ordered Sn1.5Ge3.5C3 (space group R3m, No. 160) by MACE-MPA-0 (machine-learned potential) -> elastic constant C44 4.71 GPa, Poisson's ratio (Hill average) 0.405
Co5Pd3 (space group R3m) by EAM (force field) -> elastic constant C44 55.56 GPa, Poisson's ratio (Hill average) 0.350, longitudinal speed of sound in a polycrystal 5.136 km/s, transverse speed of sound in a polycrystal 2.469 km/s, elastic Debye temperature 353.8 K
NaDySSe (space group R3m, No. 160) by SevenNet-0 (machine-learned potential) -> elastic constant C44 17.04 GPa, Poisson's ratio (Hill average) 0.269, longitudinal speed of sound in a polycrystal 3.752 km/s, transverse speed of sound in a polycrystal 2.108 km/s, elastic Debye temperature 240.5 K
RuCuF6 (space group P-31c, No. 163) by PBEsol -> elastic constant C44 18.65 GPa, largest spin moment on one atom 1.447 μB, Poisson's ratio (Hill average) 0.273, longitudinal speed of sound in a polycrystal 3.685 km/s, transverse speed of sound in a polycrystal 2.059 km/s, elastic Debye temperature 296.6 K
YHf2N3 (space group I4/mmm, No. 139) by PET-OMAD-S (machine-learned potential) -> elastic constant C44 136.5 GPa, Poisson's ratio (Hill average) 0.219, longitudinal speed of sound in a polycrystal 6.296 km/s, transverse speed of sound in a polycrystal 3.775 km/s, elastic Debye temperature 540.5 K
Ag2MgSnS4 (space group I-42m, No. 121) by PET-OMat-S (machine-learned potential) -> elastic constant C44 22.45 GPa, Poisson's ratio (Hill average) 0.356, longitudinal speed of sound in a polycrystal 4.196 km/s, transverse speed of sound in a polycrystal 1.981 km/s, elastic Debye temperature 228.8 K
MgGeTe2 (space group P4/mmm, No. 123) by PET-MAD-S 1.6 (machine-learned potential) -> elastic constant C44 27.25 GPa, Poisson's ratio (Hill average) 0.203, longitudinal speed of sound in a polycrystal 4.133 km/s, transverse speed of sound in a polycrystal 2.524 km/s, elastic Debye temperature 278.0 K
Heusler Co2FeGe by HSEsol -> elastic constant C44 148.0 GPa, largest spin moment on one atom 3.292 μB, Poisson's ratio (Hill average) 0.278, longitudinal speed of sound in a polycrystal 6.410 km/s, transverse speed of sound in a polycrystal 3.555 km/s, elastic Debye temperature 524.9 K
PdAu3Sn6 (space group P3m1, No. 156) by SevenNet-0 (machine-learned potential) -> elastic constant C44 10.77 GPa, Poisson's ratio (Hill average) 0.436, longitudinal speed of sound in a polycrystal 2.807 km/s, transverse speed of sound in a polycrystal 0.948 km/s, elastic Debye temperature 110.6 K
Pt3Ni4Cu (space group I4/mmm, No. 139) by EAM (force field) -> elastic constant C44 89.76 GPa, Poisson's ratio (Hill average) 0.370, longitudinal speed of sound in a polycrystal 4.223 km/s, transverse speed of sound in a polycrystal 1.919 km/s, elastic Debye temperature 280.6 K
LaSeH (space group P-6m2) by MACE-MPA-0+D3(BJ) (machine-learned potential) -> elastic constant C44 58.10 GPa, Poisson's ratio (Hill average) 0.228, longitudinal speed of sound in a polycrystal 4.944 km/s, transverse speed of sound in a polycrystal 2.937 km/s, elastic Debye temperature 362.2 K
ordered TiFeRhGa0.5Al0.5 (space group P-4m2, No. 115) by PBEsol -> elastic constant C44 119.4 GPa, Poisson's ratio (Hill average) 0.271, longitudinal speed of sound in a polycrystal 6.715 km/s, transverse speed of sound in a polycrystal 3.762 km/s, elastic Debye temperature 532.6 K
CaZn2O3 (space group I-4m2, No. 119) by rigid-ion Morse (force field) -> elastic constant C44 1.94 GPa, Poisson's ratio (Hill average) 0.461, longitudinal speed of sound in a polycrystal 5.451 km/s, transverse speed of sound in a polycrystal 1.459 km/s, elastic Debye temperature 207.8 K
CaHfN2 (space group I4_1/amd, No. 141) by PET-MAD-S 1.6 (machine-learned potential) -> elastic constant C44 19.03 GPa, Poisson's ratio (Hill average) 0.329
ordered Mg0.5Cd0.5Se (space group P-6m2, No. 187) by PET-MAD-S 1.6 (machine-learned potential) -> elastic constant C44 23.66 GPa, Poisson's ratio (Hill average) 0.370, longitudinal speed of sound in a polycrystal 3.934 km/s, transverse speed of sound in a polycrystal 1.789 km/s, elastic Debye temperature 202.3 K
HfZr4C4N (space group I4/mmm, No. 139) by SevenNet-l3i5 (machine-learned potential) -> elastic constant C44 131.6 GPa, Poisson's ratio (Hill average) 0.241, longitudinal speed of sound in a polycrystal 7.385 km/s, transverse speed of sound in a polycrystal 4.312 km/s, elastic Debye temperature 607.1 K